DFT results

- GaAlSb2 in P-4m2, interstitial Mo, an ordered alloy: r2SCAN+rVV10 with HSE06 band edges (remark: a lower state may be missing) zero-phonon transition energy for electron capture by the q = +1 defect 0.61 eV, structural relaxation energy after a defect of charge +1 captures an electron 0.09 eV, emission bandwidth at room temperature for electron capture by a center of charge +1 0.16 eV